Calculated properties

monoclinic Cu4FeGe2S7 (C2, #5); Meep, on r²SCAN with the gap of HSE06; wire-grid polarizer extinction ratio at 248 nm 29.8 dB; optical transmission through the wire-grid polarizer (WGP) at 248 nm 45 %
orthorhombic RbMoSbO6 (Ima2, #46); DFT-r2SCAN; cell volume per atom 15.3 Å³/atom
ScNb4C4 (C2/m), (001) surface; DFT-r2SCAN; surface energy γ 2.32 J m⁻²
trigonal KYCu2P2 (P-3m1, #164); DFT-r2SCAN; 300 K resistivity of 8-nm-wide square nanowires from r2SCAN, corrected for spin-orbit interaction where applicable 77.3 μΩ-cm; electron transport relaxation time τtr at 300 K (Drude model, r2SCAN, incl. any SOC correction) 20.3 fs; Ziman resistivity ρe-ph at T = 77 K (r²SCAN plus SOC correction, if any) 8.41 μΩ-cm; plasma frequency (r2SCAN, with any SOC correction) 1.92 eV; phonon-limited TCR at 300 K (r2SCAN, including any SOC correction) 0.378 % per K; ratio of worst-direction to best-direction resistivity in r2SCAN, after any SOC correction 130.32
orthorhombic Ag2SiTeS2 (Cmc2_1, #36); HSE06+D3; calculated minimum direct energy gap 2.34 eV; ρ 5.17 g/cc; ΔE vs. competing phases 130 meV atom⁻¹
rhombohedral Y2N (R-3m, #166); a learned potential, harmonic, on a structure that the potential relaxed and DFT didn't; minimum optical mode frequency at Γ from a machine-learning force field (MLFF, imaginary modes negative) 142 cm^-1; ML-potential frequency of the top Gamma-point phonon excluding the LO shift 393 cm^-1; lowest phonon frequency at cell-doubling wavevectors from a machine-learning potential (negative if imaginary) 47 cm^-1; largest imaginary phonon frequency from a machine-learning potential (given as negative, 0 if none) 0 cm^-1; highest phonon wavenumber calculated with a machine-learning force field 415 cm^-1; average vibrational frequency calculated with a machine-learned force field 232 cm^-1
tetragonal Ag2HgGeTe4 (I-4, #82); HSE06 with spin-orbit coupling where it matters, at 300 K; conduction-band DOS effective mass from HSE06 0.04 m_e
MgZnS2 (I-42d), temperature: 600, bands: hse06, carriers: holes, doping: 19; AMSET without the carriers' screening of phonons (r²SCAN's bands fitted to HSE06's, with spin-orbit coupling); AMSET-predicted Seebeck coefficient α at nh = 10¹⁹ cm⁻³ and T = 600 K 521 μV/K; p-type PF_max (AMSET, 600 K) 13.6 μW/(cm K²); maximum p-type power factor along the best axis at 600 K from AMSET 14.4 μW/(cm K²); thermoelectric power factor (PF) anisotropy ratio, best/worst axis, with hole doping optimized for the best axis (AMSET, T = 600 K) 1.1; ZT_max (p-type, T = 600 K, κph assumed) 0.53